DFT results

According to r2SCAN+rVV10, the (11-20) surface of Ti₄SnC₂Se (space group P-6m2) (film thickness 8.0 Å) has a specific surface energy of 2.27 J/m².

According to HSE06, the (110) surface of Ag2HgGeSe2Te2 (space group Fmm2) (6.1 Å film) (remark: doubtful: it includes the strain energy of another functional's geometry) has a specific surface energy of 0.31 J/m².